formula  system  theory  remark  formation energy of the added N (relative to N2 at 0 K, uncorrected) [eV]
short-circuited Pt(111)/wurtzite Al₀.₆₇Sc₀.₃₃N(0001)/Pt(111) capacitor  8 cation planes thick, ordered alloy with zigzag chains of the rarer cation, fcc Pt strained to fit the film, abrupt single-domain model, polarized from bottom to top, with one added N atom in the top electrode, one per 55 Å², neutral cell  RPBE on r²SCAN+rVV10 geometries  not checked against measurements  1.54